Calculated properties

formula, symmetry, case, functional, remark, highest-frequency Γ mode without LO–TO splitting [cm⁻¹]
intermetallic Pd7Co, No. 225, -, r²SCAN, without LO-TO splitting, 239
ordered InP0.8Sb0.2, No. 8, "+3% uniaxial strain along [100], other dimensions held", r²SCAN, without LO-TO splitting, 315
potassium indium chloride (K2InCl5), No. 5, on the lattice of K2InBr5, CAM-B3LYP+SOC, without LO-TO splitting, 293
SbGaN2, No. 160, -, PET-MAD-S 1.6 (machine-learned potential), doubtful: it relaxed to a cell whose proportions differ from the given one's by over 8%; without LO-TO splitting, 645
Mg2CdHgZn2Te6, P2, +2.4% biaxial strain in the (001) plane, r²SCAN, without LO-TO splitting, 252
Zn2Cd4SeS3Te2, No. 5, -1.5% biaxial strain in the (001) plane, PBEsol, without LO-TO splitting, 290
h-Al2Ti, -, +6.75% shear strain between [100] and [001], MACE-MPA-0 (machine-learned potential), without LO-TO splitting, 372
MgIn2Se4, R-3m, -, r²SCAN+D3(BJ), without LO-TO splitting, 274
ScBiO3, Cc, "+3% biaxial strain in the (001) plane, other dimensions held", r²SCAN, without LO-TO splitting, 625
PbCdSn2Se4, P2/m, -, LDA, without LO-TO splitting, 154
ZnCd5SSe5, No. 146, -, Stillinger-Weber (force field), without LO-TO splitting, 354
W2O3, P63/mmc, -, rVV10, without LO-TO splitting, 648